First-principles data

hydroxylated monoclinic ZrO2(-111), with 4.5 bridging OH per nm², reaction O-H* + Ta(NMe2)5 → O-Ta(NMe2)4* + HNMe2 (first ligand exchange), 1.33 nm² supercell | RPBE//r2SCAN+rVV10 (remark: not checked against measurements; includes a rearrangement of the surface) | adsorption energy before reaction (negative if bound): 0.82 eV
Zn(OH)(H2O)2-OZn(OH)(H2O)2 + H2PO4⁻ reaction in water (Zn-O cleavage, cluster model of In, Ga, Zn or Sn oxide, e.g. IGZO, ITO), 3 extra explicit H2O, [etchant] = 1 M, incoming ligand coordinates to the metal first | LC-ωPBE-D3(BJ)/SMD//B3LYP-D4 (remark: this method missed its lab check; the change with temperature is unreliable; the metal has fewer neighbors than in many solids, so may react far more easily than its film; the metal may hold too few waters; ωB97M-V's barriers on metals are below measured ones; forms with a further bridge, which can be much lower, were left out) | log10 of the Eyring rate per bond in s⁻¹ (80 °C, 1 mol/L of etchant): 10.0 | log10 of the Eyring rate per bond in s⁻¹ (160 °C, 1 mol/L of etchant): 10.5
an O vacancy near the interface of Al2O3 on Ga-terminated GaAs(001), 4.7 Å into the amorphous Al2O3 from interface 2, the lower cation-terminated (001) face of GaAs against Al2O3, at a site bonded to 4 Al | DFT-HSE06 (remark: one site in one model; one charge is only metastable; includes a wider rearrangement of the stack; not converged with the cell's size; a lower structure may be missing; this method missed its lab check) | transition level above valence band of GaAs (+2/+1): 1.56 eV | transition level below conduction band of GaAs (+2/+1): -0.31 eV | transition level above valence band of amorphous Al2O3 (+2/+1): 4.30 eV | transition level below conduction band of amorphous Al2O3 (+2/+1): 1.14 eV
HfZrO4 (Pc), vacancy–yttrium complex (v_O–Y_Zr), polar orthorhombic phase, Hf and Zr in alternate (001) planes, charge 0, spin 1/2, on the O site with 1 Hf and 2 Zr at a mean 2.11 Å, about C1 symmetry, nucleus: Y with 7 O at 2.20 to 3.00 Å, part of the defect, 3.82 Å from the atom with the most spin | PBEsol on HSE06 geometries (remark: the isotropic part lacks core polarization) | isotropic ⁸⁹Y hyperfine coupling a: -70.2 MHz | axial ⁸⁹Y hyperfine coupling b (A∥ = a + 2b): -5.84 MHz
clean MgO(100) surface, ligand transfer O* + WOF4 → O-WOF3* + F*, which hands F to a top Mg atom (originally bonded to 5 O), 1.41 nm² surface cell | r2SCAN+rVV10 (remark: the saddle may be that of another motion) | zero-point correction to the activation barrier (from the adsorbed state): -0.02 eV | zero-point correction to the transition-state energy (relative to the separated reactants): 0.02 eV
a free-standing (100) film of 6 cation layers cut from polar orthorhombic (Pca21) Hf0.5Zr0.5O2, polar axis c, Hf and Zr in alternate planes, 1×2 cell, bare, doped with 2 Lu for Hf and 1 O vacancy per 51 Å² cell, dopants in the second cation layer at the face with the lower vacuum level before doping | one-shot HSE06 on r2SCAN+rVV10 orbitals and geometries (remark: the same calculation in r2SCAN+rVV10 missed its lab check; the doped film is only metastable; includes a rearrangement of a face with the dopants in the middle) | segregation energy from the film's middle (negative if favorable): -0.123 eV per Lu
adsorbate-free wurtzite-type ZnO(10-10), Zr atom (in C9H17N2Zr; bonded to 2 N and 5 C, and to 2 O of the surface) of the adsorbed product of the step ZrCp(NMe2)3 → Zr(C5H5)(NMe2)2* + NMe2*, surface coverage 0.75 nm⁻² | HSE06 ΔSCF on r2SCAN+rVV10 geometries (remark: its lab check passed, but had no case like this; its calibration, in a metal, may not carry over; the product may have lower forms; less sure for a transition metal in a compound) | core-level Zr 3d5/2 binding energy (from the vacuum level of the adsorbate-free surface, calibrated to one measured line): 187.04 eV
GaAs, vacancy–tin complex (v_Ga–Sn_Ga), q = 0, S = 1, approx. Cs point group | PBEsol on HSE06 geometries (remark: probably depends on the cell's size) | net spin on all the As atoms: 1.66 electrons | net spin on all the Ga atoms: 0.34 electrons | net spin on all the Sn atoms: 0.01 electrons
oxygen-vacancy–nitrogen complex near the interface of an amorphous HfO2 film on amorphous SiO2, depth in a-HfO2 = 1.2 Å, relative to interface 1 | DFT-HSE06 (remark: one site in one model; a metastable level; the passivant doesn't stay bonded at the defect; a nearby site is lower; a lower state of another sort isn't counted; includes a wider rearrangement of the stack; an unsure charge correction; this method missed its lab check) | transition level above valence band of amorphous HfO2 (+5/+4): 1.97 eV
the gas-phase protolysis Ru(Me-amd)2(CO)2 + HCOOH → Ru(Me-amd)(HCOO)(CO)2 + HMe-amd, HMe-amd: N,N'-dimethylacetamidine, Me-amd: N,N'-dimethylacetamidinate | transition-state theory with Eckart tunneling on ωB97M-V//ωB97X-D3(BJ) (remark: this method missed its lab check on rates) | log10 of the reaction probability per collision (100 °C, high-pressure limit): -8.1 | log10 of the reaction probability per collision (200 °C, high-pressure limit): -7.7 | log10 of the reaction probability per collision (300 °C, high-pressure limit): -7.4 | log10 of the reaction probability per collision (400 °C, high-pressure limit): -7.1
SiH2Cl2(ads) → SiH2Cl(ads) + Cl(ads) on Si-terminated IrSi(011), axes b < a < c, at an F precoverage of 5.1 nm⁻², surface cell area 1.57 nm² | optB88-vdW//rev-vdW-DF2 (remark: the same calculation in rev-vdW-DF2 missed its lab check on clean surfaces' barriers; only an estimate, as no saddle converged; the clean surface's value is doubtful; it binds differently on the clean surface) | energy of the transition state less that on the clean surface, both relative to the gas: 0.58 eV
amorphous fluorinated silicon oxide (SiOF) with 7 at.% fluorine (simulation cell Si36F8O68), reaction Si-O + H2S → Si-SH + H-O of one molecule with one Si-O bond, breaking one 1.63 Å bond, chosen for its low saddle-point energy, between an attacked Si with 4 O ligands and a leaving O linking 2 Si at an angle of 132° | r2SCAN+rVV10 (remark: this method missed its lab check on reaction energies; the glass is a bond-switching model) | reaction energy (from the free gas and the empty glass, negative if favourable): 1.08 eV
wurtzite AlN (P63mc), Be on Al's site next to a vacancy of N, net spin 0 μB at charge +2 and 1 μB at charge +1 | DD-r2SCAN | mass-weighted displacement ΔQ between the charge states (+2/+1): 2.96 amu^½ Å | largest displacement of an atom between the charge states (+2/+1): 0.38 Å
GaN(10-10) surface with one NH2 bonded to each topmost Ga atom and one H to each topmost N atom, reaction N-Ga(NMe2)2* + NH3 → N-Ga(NH2)(NMe2)* + HNMe2 (co-reactant's ligand exchange; following N-H* + Ga(NMe2)3 → N-Ga(NMe2)2* + HNMe2; the grafted Ga is bonded to one NH and one NH2 of the surface), 0.99 nm² supercell | rev-vdW-DF2//r2SCAN+rVV10 (remark: not checked against measurements) | adsorption energy before reaction (negative if bound): -0.63 eV | reaction energy (from the separated reactants to the separated products): 0.72 eV | reaction energy (from the separated reactants to the separated products, at the best site found): -0.05 eV | reaction energy (from the separated reactants to the adsorbed products, before desorption): -0.18 eV | desorption energy of the gaseous product: 0.90 eV
RuTi (Pm-3m), Au migration by the vacancy mechanism, on Ru's site, paired with a vacancy of Ru | DFT-r2SCAN (remark: not checked against measurements) | solute-vacancy binding energy (positive if they attract): 0.36 eV
Si dangling bond (backed by two Si and one O) with added NH2 near the interface of La-doped HfO2/SiO2 on Si(001), 0.4 Å into the silicon from its lower (001) interface with SiO2 (interface 4) | DFT-r2SCAN (remark: one site in one model; the site was built around H, so may be tight; a lower structure may be missing; its depth differs with its charge; not checked against measurements) | passivation reaction energy (negative if exothermic) exchanging atoms with N2 molecules and H2 molecules (Fermi level at mid-gap of Si): -2.89 eV | passivation reaction energy (negative if exothermic) from NH3, releasing 1/2 H2 (Fermi level at mid-gap of Si): -1.90 eV
bare tetragonal SrTiO3(001), SrO-ended, ordered monolayer of the thiol C6H6S (R-SH → RS* + H*, R = phenyl, H* on a surface anion) | rev-vdW-DF2 (remark: not checked against measurements; a small difference, which magnifies errors) | reaction energy per added molecule (on going from 2.20 to 3.30 per nm², negative if favourable): -0.9 eV
monoclinic Hf0.5Zr0.5O2, space group P21/c, doped with holmium (12.5% of cation sites) and containing 3.12% compensating oxygen vacancies, σ = 0, single SQS configuration, Hf14Zr14Ho4O62 | DFT-HSE06 | mean static permittivity (at fixed strain): 17.9 | lowest principal static permittivity (at fixed strain): 15.6 | middle principal static permittivity (at fixed strain): 18.2 | highest principal static permittivity (at fixed strain): 19.8
O vacancy with added 2 Cl near the interface of SiO2 on Si(001) (model 2), 0.8 angstroms inside the silicon from interface 1 | DFT-HSE06 (remark: one site in one model) | net spin moment (charge state 0): 0.00 μB
hydroxylated α-Al2O3(0001) surface with 15.3 bridging OH groups per nm², surface O atom (bonded to 2 Al, and to Hf of the adsorbate; level with the adsorbate-free surface's top heavy atom; O-Al 1.83 to 1.91 Å, O-adsorbate Hf 1.92 Å) beside the adsorbed product of the step O-H* + O-HfCl3* → (O)2HfCl2* + HCl (earlier: HfCl4 binds at O-H and loses Cl as HCl), surface coverage 0.73 nm⁻² | PBEsol ΔSCF on r2SCAN+rVV10 geometries (remark: its lab check passed, but had no case like this; the product may have lower forms) | core-level O 1s binding energy (from the vacuum level of the adsorbate-free surface, calibrated to one measured line): 534.37 eV | core-level O 1s binding-energy shift (relative to the substrate's own line): 0.03 eV
(111) face of bare silver, ordered monolayer of the thiol C11H25NS (R-SH → RS* + ½ H2, R = 11-aminoundecyl), molecules packed at 3.97 per nm², 2 to a cell | rev-vdW-DF2 (remark: this kind of calculation missed its lab check; without the metal adatoms that real thiolates bind) | monolayer thickness (from the uncoated surface's top atom to the molecules', not counting H): 12.3 Å
amorphous Ga-Zn-O with Ga:Zn = 1:1, Zn atom (bonded to 4 O at 1.97 to 2.12 Å), pristine structure from quench run 8 | LAK on r2SCAN geometries (remark: such values missed their lab check; a learned potential made the glass; the sign means little, as η is near 1) | quadrupole coupling C_Q of ⁶⁷Zn: 19.4 MHz
InGaZnO4, recoiling O atom, layered, Ga/Zn-ordered structure, axes b < a < c, bonded to 1 Ga and 3 In, 182-atom cell at 0 K, kicked about 3° off [-100], 28° from pointing at a bonded neighbour, on a line that passes 1.1 Å from the In atom 2.0 Å ahead, one trajectory after a recoil of 22.6 eV | r2SCAN molecular dynamics (remark: may be off, as a trajectory didn't conserve energy well) | distance of the struck atom from its site (at 311.6 fs): 2.17 Å
reaction of the F⁻ anion with WO2(OH)–OWO2OH (model compound for WO3) that cleaves the W–O linkage in water, +3 explicit H₂O, c(etchant) = 1 mol/L, metal first coordinates the entering group, alternative to the most favorable path found | PBE0-D3(BJ)/SMD//B3LYP-D4 (remark: this method missed its lab check; the metal has fewer neighbors than in many solids, so may react far more easily than its film; the metal may hold too few waters; ωB97M-V's barriers on metals are below measured ones; forms with a further bridge, which can be much lower, were left out) | Gibbs energy barrier at 25 °C (largest rise from the reactants or any minimum reached first): 51.9 kJ/mol